DFT-r2SCAN predicts that SnGe2SeTe2 (P-3m1) (+2% biaxial strain in the (11-20) plane) has a V/N of 27.6 Å³/atom.
DFT-r2SCAN predicts that AlIr₆Zn₅ (Immm) (+1% strain applied along the [100] axis) has a V/N of 13.6 Å³/atom.
HSE03 gives NiAs-type BeTe (P63/mmc) a V/N of 19.0 Å³/atom.
DFT-r2SCAN gives TiGa7 (Fm-3m) (-0.5% biaxial strain in the (001) plane) a V/N of 16.5 Å³/atom.